DFT-PBEsol gives the band of the Ga-O stretch of O bonded to Ga and W (mixed with the W-O stretch of O bonded to Ga and W; one mode per cell) at the reacting site after the step O-WF5* + H2O → O-WF4(OH)* + HF (earlier: WF6 binds at O-H and loses F as HF) on amorphous InGaZnO4 with 6.9 OH/nm² (cell area 1.2 nm²) (remark: such values missed their lab check in r2SCAN+rVV10; one small patch, and a learned potential made the glass; the product may have lower forms; less sure, as it couples to atoms that were held) a harmonic wavenumber of 449 cm-1.
r²SCAN+rVV10 predicts that the band of the antisymmetric C-H stretch of CH3 bonded to Si (5 modes per cell) at the reacting site after the step O-H* + HfCl4 → O-HfCl3* + HCl on α-cristobalite SiO2(101) with 2.4 trimethylsilyl-capped oxygen atoms and 2.4 OH groups per nm² (cell area 1.6 nm²) (remark: such values missed their lab check in r2SCAN+rVV10; one of several forms of this termination; the product may have lower forms) has a harmonic wavenumber (intensity-weighted mean) of 3109 cm-1, an anharmonic wavenumber (Morse estimate) of 2983 cm-1 and a harmonic wavenumber with D in place of H of 2298 cm-1.